{"compound": "AlN", "system": "Ar interstitial defect", "method": "hybrid DFT (HSE06)", "remark": "the carriers may be the host's own; a lower state may be missing; not converged with the cell's size; the host's gap may be too narrow; this method missed its lab check", "(2+/+) CTL above the VBM [eV]": 1.32, "(2+/+) CTL below the CBM [eV]": 4.28, "(+/0) CTL above the VBM [eV]": 1.64, "(+/0) CTL below the CBM [eV]": 3.95}
{"compound": "gaseous MoOBr", "system": "name: bromooxomolybdenum", "method": "ωB97M-V//ωB97X-D3(BJ)", "remark": "not checked against measurements", "ionisation energy (vertical) [eV]": 8.35, "adiabatic ionization potential [eV]": 8.17, "vertical electron affinity (VEA) [eV]": 1.51}
{"compound": "clean Ru(0001) surface", "system": "(cyclopentadienyl)tris(dimethylamido)hafnium adsorbed on a full inhibitor layer of trichloro(propyl)silane (bound by Si(nPr)Cl3 → SiC3H7Cl* + 2 Cl*; 1.3 per nm²), 1.57 nm² surface unit cell, gas-phase pressure of 10 Pa", "method": "transition-state theory on r2SCAN+rVV10", "remark": "not checked against measurements; with estimated vibrations", "log10 of the equilibrium fractional coverage by the intact molecule at 250 °C, ignoring reactions": 0.0}
{"compound": "the reaction Co(CO)3(NO)* → Co(CO)2(NO)* + CO* on Co(0001)", "method": "harmonic transition-state theory on rev-vdW-DF2", "remark": "this method missed its lab check on barriers; it probably has a faster way to split; no saddle, as the path falls straight to the products", "log10 kb (s⁻¹ per site, unit coverages) at 300 °C": 7.9, "log10 of the reactive sticking probability at 300 °C": 0.0}
{"compound": "a free-standing (011) film of 8 cation layers cut from monoclinic (P21/c) HfO2", "system": "with 3 HCl taken up on each face per 37 Å² cell", "method": "one-shot HSE06 on r2SCAN+rVV10 orbitals and geometries", "remark": "not checked against measurements", "surface energy (mean of both faces, relative to the crystal and free HCl at 0 K) [J/m2]": -0.19, "E − E_ref (ref.: bulk monoclinic P21/c with isolated HCl at 0 K) [meV per cation]": -56.4, "adsorption energy per HCl relative to the bare film (negative if favorable) [eV]": -1.402}
{"compound": "ZnBr_ads on molybdenum (110)", "method": "optB88-vdW//rev-vdW-DF2", "remark": "the same calculation in rev-vdW-DF2 missed its lab check", "reaction energy of formation from solid zinc, gaseous HBr and gaseous H₂ [eV]": -2.21}
{"compound": "4H-SiC", "space_group": "P6₃mc, No. 186", "system": "complex formed by C on the Si site and an O substitutional on C, 4H polytype, charge +2, Cs symmetry, atom: the defect's O, with 3 Si as neighbours", "method": "DFT (r2SCAN)", "largest eigenvalue of the on-site force-constant matrix (all other atoms held fixed) [eV/Å²]": 15.9, "intermediate principal value of the onsite force-constant tensor Φii (all other atoms clamped) [eV/Å²]": 15.0, "self-force constant along the softest principal axis with the rest of the lattice frozen [eV/Å²]": 9.75}
{"compound": "amorphous In2O3", "system": "O atom (bonded to 4 In; to 3 In without the defect; 3.92 Å from the defect) at an O vacancy holding one H (charge +1; as H on metal; the missing O was bonded to 4 In; nearest metals In at 1.8 Å, In at 2.6 Å, In at 2.6 Å, In at 3.6 Å and In at 3.6 Å)", "method": "LAK on r2SCAN geometries", "remark": "such values missed their lab check; a learned potential made the glass; includes a lasting rearrangement of the glass", "¹⁷O NMR quadrupolar coupling parameter C_Q [MHz]": 1.71}
{"compound": "Q³ α-cristobalite SiO₂(101) surface (4.9 SiOH nm⁻²)", "system": "band of the Si-O stretch of OH bonded to Si (the lower in wavenumber of 2 such; one mode per cell) at the reacting site after the step O-SiH3* + H2O → O-SiH2(OH)* + H2 (earlier: SiH3(NiPr2) binds at O-H and loses NiPr2 as HNiPr2), 1.6 nm² per periodic cell", "method": "rev-vdW-DF2", "remark": "not checked against measurements; the product may have lower forms", "IR band intensity per simulation cell (electric field along the surface normal) [km/mol]": 3.5}
{"compound": "non-crystalline Al₂O₃ with 7.2 surface OH groups per square nanometer", "system": "reaction O-H* + Hf(NMe2)4 → O-Hf(NMe2)3* + HNMe2 (Hf(NMe2)4 = tetrakis(dimethylamido)hafnium) at a full inhibitor layer of acetic acid (bound by AcOH + OH* → C2H3O2* + H2O; 5.4 per nm²), 1.11 nm² surface unit cell, gas-phase pressure of 10 Pa", "method": "transition-state theory on ωB97M-V//r2SCAN+rVV10", "remark": "not checked against measurements; one patch of a glass that a learned potential made; the reference layer relaxed to a lower form; the slab has a lower form; with estimated vibrations", "Arrhenius activation energy Ea with the adsorbed state as initial state, T = 250 °C [eV]": 2.19, "log10 of the rate constant from the adsorbed state in s⁻¹ at 250 °C": -8.0, "log10 of the reaction probability per impingement at T = 250 °C": -20.4}
{"compound": "zinc blende GaN with Sr on 8.33% of the cation sites and Sn on 8.33% of the cation sites", "system": "stress-free, one quasi-random Ga40Sr4Sn4N48 cell", "method": "DFT (LDA)", "remark": "not checked against measurements", "a-axis lattice parameter [angstrom]": 4.572}
{"compound": "wurtzite GaN with Lu on 16.7% of the cation sites", "system": "stress-free, one quasi-random Ga40Lu8N48 cell", "method": "hybrid DFT (HSE06)", "remark": "not checked against measurements", "longitudinal bulk acoustic wave velocity along the c axis, open circuit [km s⁻¹]": 6.69}
{"compound": "gas-phase electron-impact dissociative ionization BFI + e⁻ → I⁺ + BF + 2e⁻", "method": "PBE0-D3(BJ)//ωB97X-D3(BJ)", "remark": "not checked against measurements", "thermodynamic threshold energy at 0 K [eV]": 11.98}
{"compound": "missing N atom near the interface of a Si₄O₅N₂ film on Si(001)", "system": "4.1 Å deep in amorphous Si₄O₅N₂ measured from interface 1, site bonded to 3 Si atoms, Fermi level at the VBM of Si, N₂ molecules as reservoir", "method": "hybrid DFT (HSE06)", "remark": "one site in one model; not checked against measurements", "formation energy (q = 0) [eV]": 4.80}
{"compound": "cubic C", "space_group": "Fd-3m, No. 227", "system": "Si replacing C at the coherent twin interface with (111) twin plane, defect charge of 0", "method": "PBEsol on r2SCAN geometries", "remark": "not checked against measurements", "E_seg at the site nearest the fault plane, negative for binding [eV]": -0.211}
{"compound": "gas-phase reaction InH3(NCMe) → InH3 + MeCN", "system": "NCMe: acetonitrile", "method": "a collision-limit estimate on PBE0-D3(BJ)", "remark": "not checked against measurements", "upper-limit estimate of log10(k∞ / s⁻¹) at T = 200 °C": 10.2, "upper-limit estimate of log10(k∞ / s⁻¹) at T = 300 °C": 11.2, "upper-limit estimate of log10(k∞ / s⁻¹) at T = 400 °C": 11.9}